formula; symmetry; theory; remark; top zone-centre optical mode [cm-1]
Pb2MnV2O8(OH); P21/m; r2SCAN+U; "has imaginary modes; without LO-TO splitting"; 3083
orthorhombic Cs₂WSe₄; Pnma; r2SCAN+rVV10; without LO-TO splitting; 328
Pb3O2(SO4); Cmcm; r2SCAN+rVV10; "has imaginary modes; without LO-TO splitting"; 1129
C3HO6Tb; Pnma; r2SCAN+rVV10; "has imaginary modes; without LO-TO splitting"; 3145
tetragonal Al₂Te₅; I4/m; r2SCAN+rVV10; without LO-TO splitting; 349
Ti2Se; Pnma; r2SCAN; without LO-TO splitting; 327
tetragonal Mn₃Ni₂; P4/mmm; r2SCAN; without LO-TO splitting; 271
Lu2Mo3O12; Pbcn; r2SCAN; without LO-TO splitting; 996